{"compound": "MgAl2N2", "space_group": "R-3m", "method": "PBE+D3", "electron band mass [m_0]": 0.30}
{"compound": "AlSb", "space_group": "F-43m", "system": "+3% biaxial strain in the (110) plane, other dimensions held", "method": "PBE", "electron band mass [m_0]": 0.05, "measured": "unstrained AlSb (F-43m): electron mass 0.29 m_e (conductivity, X minima)"}